* cubic Al (space group Fm-3m, cubic), under a constant hydrostatic pressure of 4 GPa, in tension along [111], other stresses relaxed, stress and strain counted from the hydrostatic state: r²SCAN effective elastic modulus of the slowest sound wave at tensile strain ε = 12.5% 15.3 GPa, effective elastic modulus of the slowest sound wave at tensile strain ε = 15% 10.3 GPa
* Rh (space group Fm-3m), in uniaxial strain normal to (111), lateral lattice held: r²SCAN (remark: run without spin, though a magnetic state lies lower at the highest stress) effective elastic modulus of the slowest sound wave at tensile strain ε = 9% 62.7 GPa
* cubic CoSi2 (space group Fm-3m, cubic), fluorite-type structure, under a constant hydrostatic tension of 2 GPa, in tension along [100], other stresses relaxed, stress and strain counted from the hydrostatic state: r²SCAN (remark: run without spin, though a magnetic state lies lower at the highest stress) effective elastic modulus of the slowest sound wave at tensile strain ε = 12.5% 18.4 GPa
* cubic Ge (space group Fd-3m, cubic), in shear on (001) along [110], other stresses relaxed: r²SCAN minimum acoustic wave modulus ρv_min² (24.5% shear strain) 8.2 GPa